Calculated properties

Formula; Symmetry; System; Method; Result
HfRu2NiSi4; Pm; +1% uniaxial strain along [001]; r²SCAN; "lattice constant a 5.990 Å; lattice constant b 3.068 Å; lattice constant c 6.250 Å; density 7.979 g/cm³; mean distance to the nearest neighbour 2.358 Å; shortest distance from Ru to its first shell of neighbours 2.436 Å"
Fe4GeSi3; R3; -2% biaxial strain in the (0001) plane; GGA-PBEsol; "lattice constant a 6.173 Å; lattice constant c 7.886 Å; density 7.279 g/cm³; mean distance to the nearest neighbour 2.271 Å; shortest distance from Fe to its first shell of neighbours 2.256 Å; longest distance from Fe to its first shell of neighbours 2.783 Å"